We ran r²SCAN+rVV10//rev-vdW-DF2 on SiH3SiH2* dissociation into SiH3* and SiH2* on Ru(10-15) (remark: the same calculation in rev-vdW-DF2 missed its lab check; an adsorbate has partly split; a lower path, on which other bonds change too, may exist) and found that its barrier height from the adsorbed reactant to the transition state is 0.36 eV.
We ran optB88-vdW//rev-vdW-DF2 on the reaction CCHCHC* → CHCHC* + C* on Mo(321) (remark: the same calculation in rev-vdW-DF2 missed its lab check) and found that its barrier height from the adsorbed reactant to the transition state is 0.83 eV.
When NH(a) → H(a) + N(a) on the Rh(111) surface with a preadsorbed NH layer of areal density 7.9 nm⁻² (lateral cell area: 1.01 nm²) is calculated with rev-vdW-DF2 (remark: this method missed its lab check on clean surfaces' barriers; the layer rearranges into a higher form than its reference, and a lower one may exist), the barrier height from the adsorbed reactant to the transition state is 1.14 eV, the reverse barrier height, Eb,rev, from products at infinite separation on the surface is 0.86 eV and the transition-state energy relative to that on the clean surface, both referenced to the gas phase is 1.41 eV.
When the reaction Ir(MeCp)(chd)* → Ir(cyclo[CH2CHCHCHCHCH])(MeCp)* + H* on Ir(111) precovered with 1.2 (MeCp) per nm² (1.61 nm² cell, chd: 1,3-cyclohexadiene) is calculated with RPBE//rev-vdW-DF2 (remark: the reactant is unbound in this method, so this means little), the barrier height from the adsorbed reactant to the transition state is 0.98 eV.